formula & space group & case & functional & remark & result \\
\hline
hydroxylated monoclinic HfO2(-111), with 2.3 terminal OH and 2.3 bridging OH per nm² & - & reaction O-SiH3* + H2O → O-SiH2(OH)* + H2 (co-reactant's ligand exchange; following O-H* + SiH3(NiPr2) → O-SiH3* + HNiPr2; the grafted Si is bonded to two O of the surface), 1.31 nm² cell & HSE06-D3(BJ)//r²SCAN+rVV10 & r2SCAN+rVV10 missed its lab check on barriers; a higher saddle may lie on the way; a state may be no true minimum; the barrier may be largely the molecule's release from another site & transition-state energy relative to the adsorbed products 1.61 eV \\
SiO$_{2}$(101) (α-cristobalite, 4.9 single silanols/nm²) & - & band of the Si-H stretch of SiH bonded to two N and O (one mode per cell) at the reacting site after the step Hf-O-H* + SiH(NMe2)3 → Hf-O-SiH(NMe2)2* + HNMe2 (earlier: HfCl4 binds at O-H and loses Cl as HCl, then H2O replaces the grafted group's Cl with OH, releasing HCl (three times)), A$_{cell}$ = 1.6 nm² & PBEsol & the product may have lower forms & mean length of the bonds involved in the stretch 1.495 Å \\
the reaction CH3OH* → CH3* + OH* on Rh(211) precovered with 2.8 CH2CHCH2 per nm² & - & 1.07 nm² cell & RPBE//rev-vdW-DF2 & the reactant is unbound in this method, so this means little & energy barrier for the surface reaction from the adsorbed initial state 1.94 eV \\
4H-SiC & P63mc & Re on C's site, 4H polytype, quasi-cubic (k) C site, charge +1, 2 unpaired electrons, Re relaxed off the site, no free-carrier scattering, 1e20 defects/cm³, averaged over directions & r²SCAN + T-matrix and Boltzmann transport & this method missed its lab check on dopants that give free carriers; the defect's scattering is probably a little low; leaves out scattering by the defect's spin or reorientation & phononic thermal conductivity k$_{ph}$ at 200 K 148 W/m·K; phononic thermal conductivity k$_{ph}$ at 400 K 88.6 W/m·K; phononic thermal conductivity k$_{ph}$ at 600 K 67.5 W/m·K \\
the reaction Ir(cyclo[C(CHCH3)CHCHCHCH])(cod)* → Ir(cod)* + cyclo[C(CHCH3)CHCHCHCH]* on Ir(211) & - & cod: 1,5-cyclooctadiene & r²SCAN+rVV10//rev-vdW-DF2 & this method puts whole depositions too far uphill; an adsorbate's ring lies on the surface, and has nearly left its metal & energy change of the surface reaction, each species adsorbed on its own -1.21 eV \\
Al(CH3)3 adsorbed on Mo(110) precovered with 5.3 I per nm² & - & 1.12 nm² cell & rev-vdW-DF2 & - & longest aluminum-carbon bond length in the adsorbate 1.98 Å \\
complex between the products AlH$_{2}$Cl and HCl of the gas-phase AlHCl$_{2}$ + H$_{2}$ protolysis & - & singlet spin state & PW6B95-D3(BJ)//ωB97X-D3(BJ) & not checked against measurements & H − H(separated reactants) at 298 K 117.3 kJ/mol \\
zero-bias junction of FE ZrO$_{2}$(001) (Pca2_1) with Ti-terminated TiC(111) on both sides & - & 8 cation layers, rock-salt TiC strained to match the film, abrupt interfaces, single domain, polarization referenced to cubic fluorite & LDA on r²SCAN+rVV10 geometries & not checked against measurements; the film became distorted at an interface & out-of-plane E-field in the film (negative if depolarizing) -0.6 MV/cm \\
fluorinated anatase TiO$_{2}$ (101) slab with 10.3 F atoms per square nanometre & - & reaction Ti* + 4 F* + 4 H2(g) → Ti vacancy + TiH4(g) + 4 HF(g) at a top Ti atom (originally bonded to 4 O and 2 F), A = 1.16 nm² per surface cell & rev-vdW-DF2//r²SCAN+rVV10 & r2SCAN+rVV10 missed its lab check on which materials etch & energy change of the overall reaction per etched atom 12.03 eV \\
hydrogen-terminated Si(110) surface with one H atom bonded to each topmost Si & - & reaction Si-H* + Si2Cl6 → Si-Si(SiCl3)Cl2* + HCl (ligand exchange on a hydrogen-ended surface; SiCl3 = trichlorosilyl), lateral cell size 1.25 nm² & r²SCAN+rVV10 & its k-points omit Γ, so the gap may be too wide & highest occupied level of the slab relative to the vacuum level before the reaction -5.31 eV; E$_{LUMO}$ − E$_{vac}$ of the slab before reaction -3.23 eV; vacuum-aligned highest occupied eigenvalue of the slab in the final state without any gas-phase product -5.78 eV \\
GaN (gallium(III) nitride) & - & defect pair of a vacant gallium site and a zinc dopant on a gallium site, μ$_{tot}$(q = 0) = 0 μB, μ$_{tot}$(q = -1) = 1 μB, q = -1 in a metastable atomic configuration & r2SCAN & the same atoms are lower as another defect; a lower electronic state was found; such values missed their lab check & Franck–Condon shift d$_{FC}$ in charge state 0, from the geometry of charge state -1 0.79 eV; S (q = 0, from the q = -1 geometry) 18; effective vibrational energy ħΩ of the charge 0 state along the 0/-1 configuration coordinate 39 meV; Franck–Condon shift d$_{FC}$ in charge state -1, from the geometry of charge state 0 0.88 eV; S (q = -1, from the q = 0 geometry) 22; effective vibrational energy ħΩ of the charge -1 state along the 0/-1 configuration coordinate 36 meV \\
the reaction CH4* → CH3* + H* on Si-terminated IrSi(011) (axes b < a < c) precovered with 8.9 CH3 per nm² & - & 1.57 nm² cell & rev-vdW-DF2 & the layer has a lower arrangement that the search missed; counts from the reactant's rearranged layer; the top may be too high, as its layer is in a higher form than the reactant's & C–H distance in the transition state, breaking bond 1.45 Å; ν$_{imag}$ of the transition state (magnitude, slab frozen) 710 1/cm; net Bader charge on the adsorbate in the activated complex 0.00 e; ZPE correction to the forward barrier -0.07 eV \\
corundum (aluminium oxide) & - & tantalum at an interstitial site, charge +2, spin 1/2, about Ci symmetry, nucleus: Ta with 6 O at 2.08 to 2.11 Å and 2 Al at 2.33 Å, part of the defect and with the most spin & PBEsol on HSE06 geometries & this charge is never the stable one & N↑ − N↓ in the atom's Voronoi cell 0.638 electrons \\
gas-phase dissociative ionization e⁻ + Si(NH2)(NMe2) → Si(NH2) + NMe2⁺ (rearranged) + 2 e⁻ & - & - & PBE0-D3(BJ)//ωB97X-D3(BJ) & not checked against measurements & thermochemical threshold at 0 K 9.47 eV \\
cubic indium sesquioxide & - & rhodium dopant on an indium site, charge +1, spin 1/2, on the In site with 6 O at a mean 2.18 Å, about Ci symmetry, nucleus: In with 6 O at 2.13 to 2.27 Å, 3.34 Å from the atom with the most spin, mean of 2 alike & PBEsol on HSE06 geometries & the isotropic part lacks core polarization & isotropic hyperfine coupling constant a$_{iso}$ for ¹¹⁵In -28.5 MHz; b(¹¹⁵In) (A∥ = a + 2b) 0.40 MHz \\
NiSi (MnP prototype), (110) twin boundary, O interstitial & - & solute coverage of one atom per 0.68 nm² & PBEsol & not checked against measurements; may depend strongly on the coverage; the fracture surfaces are metastable & Rice-Wang change in cleavage work per impurity atom (negative when embrittling), impurity at its minimum-energy site on either cleaved surface -3.41 eV \\